We ran PBEsol on interstitial Cl in zinc-blende GaAs (F-43m) (charge +1) (remark: from a small supercell, whose images affect the defect strongly; rough, as an atom is too loosely held to be harmonic) and found that its on-site IFC of Cl (softest axis) is 0.8 eV/Å², its middle eigenvalue of the on-site force-constant matrix of Cl is 5.0 eV/Å² and its largest eigenvalue of the on-site force-constant matrix of Cl is 15.8 eV/Å². We ran PBEsol on a Cl atom occupying a C lattice site in 4H-SiC (P6₃mc, no. 186) (4H, hexagonal C site, charge state -1) (remark: from a small supercell, whose images affect the defect strongly) and found that its on-site IFC of Cl (softest axis) is 6.4 eV/Å², its middle eigenvalue of the on-site force-constant matrix of Cl is 10.6 eV/Å² and its largest eigenvalue of the on-site force-constant matrix of Cl is 11.4 eV/Å².